Simulation summary

We ran PBE on a Br substitutional on S (site 2 of 2) in rhombohedral ordered CdS₀.₇₅Se₀.₂₅ (space group No. 166) (1 out of 12) and found that its electronic DOS in a window of about ±0.4 eV centered on the Fermi energy is 0.059 states/eV per atom. When a neutral P-site vacancy in trigonal B₃N₂P (space group No. 156) (cell size N_atoms = 24) is calculated with r2SCAN+rVV10, the electronic DOS in a window of about ±0.4 eV centered on the Fermi energy is 0.133 states/eV per atom. We ran LDA on the neutral Cu interstitial in monoclinic ordered In₀.₇₅Ga₀.₂₅As₀.₅Sb₀.₅ (space group No. 6) (cell size N_atoms = 32) and found that its electronic DOS in a window of about ±0.4 eV centered on the Fermi energy is 0.383 states/eV per atom. When In substituting for W in NbWS4 (space group P-3m1) (25% In) is calculated with LDA (remark: doubtful), the electronic DOS in a window of about ±0.4 eV centered on the Fermi energy is 0.426 states/eV per atom. When a neutral O interstitial in LuTiSi (space group P4/nmm) (24-atom cell) is calculated with r2SCAN+D3(BJ), the electronic DOS in a window of about ±0.4 eV centered on the Fermi energy is 0.706 states/eV per atom. When trigonal ordered TiS₀.₅Se₁.₅ (space group No. 156) is calculated with PBE+D3(BJ), the electronic DOS in a window of about ±0.4 eV centered on the Fermi energy is 0.406 states/eV per atom. We ran PBE on a neutral As-site vacancy (next to 3 Ga and 1 In) in monoclinic ordered In₀.₂₅Ga₀.₇₅As₀.₅Sb₀.₅ (space group No. 6) (cell size N_atoms = 32) and found that its electronic DOS in a window of about ±0.4 eV centered on the Fermi energy is 0.192 states/eV per atom. When monoclinic Pt₂NiPdSi₄ (space group No. 6) is calculated with RPBE, the electronic DOS in a window of about ±0.4 eV centered on the Fermi energy is 0.297 states/eV per atom and the ΔH_mix relative to PtNiSi₂ (Pm) and PtPdSi₂ (Pm) is 2.990 meV per atom. We ran PBEsol on a B substitutional on C in 211 MAX phase V₂AlC (1 out of 8) and found that its electronic DOS in a window of about ±0.4 eV centered on the Fermi energy is 0.533 states/eV per atom. When tetragonal LiZn (space group No. 123) is calculated with PBE, the electronic DOS in a window of about ±0.4 eV centered on the Fermi energy is 0.307 states/eV per atom. When monoclinic BiSbTe₃ (space group No. 12) is calculated with LDA, the electronic DOS in a window of about ±0.4 eV centered on the Fermi energy is 0.235 states/eV per atom. When a neutral Al-site vacancy (next to 4 Al, 5 Ta and 3 Ti) in monoclinic TiTaAl₂ (space group No. 12) (cell size N_atoms = 36) is calculated with r2SCAN, the electronic DOS in a window of about ±0.4 eV centered on the Fermi energy is 0.601 states/eV per atom.